Calculated properties

r2SCAN+U gives Sr3LaCo2Fe2O12 (R3) a largest atomic moment of 3.49 μB, a magnetisation of 0.57 T, a size of the spin polarisation at Fermi level of 99 % and a lead of parallel spins over the best other order of 105 meV per magnetic atom. r2SCAN+U gives ordered W0.5Mo0.5F3 (P4/mmm) a largest atomic moment of 1.74 μB, a magnetisation of 0.00 T and a lead of parallel spins over the best other order of -101.9 meV per magnetic atom. r²SCAN gives Sc2CrTaN4 (P63/mmc) a largest atomic moment of 2.34 μB, a magnetisation of 0.00 T, a size of the spin polarisation at Fermi level of 0.0 % and a lead of parallel spins over the best other order of -77 meV per magnetic atom. r²SCAN gives HgMo2F6 (Fm-3m) a largest atomic moment of 1.73 μB, a magnetisation of 0.00 T and a lead of parallel spins over the best other order of -140 meV per magnetic atom.